First-principles data

crystal, symmetry, system, functional, remark, result
GaTaO4, "Cmc2_1, no. 36", -, revPBE, -, formation energy -2.2 eV atom⁻¹
ordered Ta0.125Nb0.875N, "Pmm2, no. 25", -, PBE, doubtful: it includes the strain energy of another functional's geometry, formation energy -1.3 eV atom⁻¹
CdBiO2Br (010) surface, "P2_1/m, no. 11", 4.2 Å film, HSE06, -, E_vac − E_CBM 3.2 eV
NbMo, "Cmmm, no. 65", -, PET-OMAD-S (machine-learned potential), -, formation energy 0.0 eV atom⁻¹